{"compound": "W", "space_group": "Im-3m, cubic", "system": "interstitial H at the 1/2⟨111⟩ screw dislocation, b = 1/2⟨111⟩, line direction ⟨111⟩, defect spacing of 8.2 Å along the line", "method": "GGA-PBEsol", "shortest interatomic distance to H in the bulk crystal [Å]": 1.83, "q_Löwdin(H), bulk [e]": -0.12}
{"compound": "AlN", "space_group": "P63mc", "system": "interstitial H at the perfect basal screw dislocation, Burgers vector 1/3⟨11-20⟩, line along ⟨11-20⟩, core structure: shuffle set, in the middle of a six-membered ring, one defect per 12.4 Å of line", "method": "r²SCAN", "nearest-neighbour distance of H in the bulk, charge state +1 [Å]": 1.01, "Löwdin atomic charge on H in the bulk (q = +1) [e]": 0.24}
{"compound": "GaN", "space_group": "P63mc, hexagonal", "system": "H on N's site at the perfect basal screw dislocation, Burgers vector 1/3⟨11-20⟩, line along ⟨11-20⟩, core structure: shuffle set, in the middle of a six-membered ring, one defect per 12.7 Å of line", "method": "r²SCAN", "nearest-neighbor distance of H at the dislocation core, charge state +2 [Å]": 1.73, "Loewdin partial charge of the hydrogen atom at the dislocation core, for overall defect charge +2 [e]": -0.13, "separation between the most favourable binding site and the centre of the dislocation core in charge state +2 [Å]": 2.4, "ΔV/V (Voronoi) of its most favorable site in the clean core (q = +2) [%]": 0.4}
{"compound": "GaAs", "space_group": "F-43m, cubic", "system": "interstitial H at the As core of the 30° Shockley partial, Burgers vector 1/6⟨112⟩, line along ⟨110⟩, glide plane (111), core structure: glide set, with its core atoms paired along the line, one defect per 16.0 Å of line", "method": "r²SCAN", "nearest-neighbor distance of H at the dislocation core, charge state -1 [Å]": 1.52, "Loewdin partial charge of the hydrogen atom at the dislocation core, for overall defect charge -1 [e]": 0.03, "separation between the most favourable binding site and the centre of the dislocation core in charge state -1 [Å]": 1.1, "ΔV/V (Voronoi) of its most favorable site in the clean core (q = -1) [%]": 3.0}
{"compound": "Fe", "space_group": "Im-3m, cubic", "system": "interstitial H at the 1/2⟨111⟩ edge dislocation, Burgers vector b = 1/2⟨111⟩, ξ = ⟨112⟩, glide on (110), linear defect density of 1 per 7.0 Å", "method": "RPBE", "shortest interatomic distance to H in the bulk crystal [Å]": 1.67, "q_Löwdin(H), bulk [e]": -0.26}
{"compound": "Co", "space_group": "P63/mmc, hexagonal", "system": "interstitial H at the basal ⟨a⟩ edge dislocation, b = 1/3⟨11-20⟩, line direction ⟨1-100⟩, slip plane (0001), one defect per 8.7 Å of dislocation line", "method": "RPBE", "nearest-neighbor distance of H at the dislocation core [Å]": 1.79, "Löwdin charge on H at the dislocation core [e]": -0.27, "local magnetic moment of H at the dislocation core (Hirshfeld partitioning) [μ_B]": 0.01, "distance r from the core center, most stable site [Å]": 7.1, "excess Voronoi volume of its most stable site in the clean dislocation core [%]": 4.0}
{"compound": "Al", "space_group": "Fm-3m, cubic", "system": "interstitial H at the 1/2⟨110⟩ 60° dislocation, Burgers vector b = 1/2⟨110⟩, ξ = ⟨110⟩, glide on (111), linear defect density of 1 per 8.5 Å", "method": "GGA-PBEsol", "shortest interatomic distance to H in the bulk crystal [Å]": 1.86, "q_Löwdin(H), bulk [e]": -0.10}
{"compound": "SiC", "space_group": "P63mc", "system": "interstitial H at the threading edge (a-type) dislocation, 4H polytype, Burgers vector 1/3⟨11-20⟩, line along [0001], glide plane (1-100), lowest core structure found, one defect per 10.1 Å of line", "method": "r²SCAN", "nearest-neighbor distance of H at the dislocation core, charge state -1 [Å]": 1.1, "Loewdin partial charge of the hydrogen atom at the dislocation core, for overall defect charge -1 [e]": 0.19, "separation between the most favourable binding site and the centre of the dislocation core in charge state -1 [Å]": 0.4, "ΔV/V (Voronoi) of its most favorable site in the clean core (q = -1) [%]": 21.1}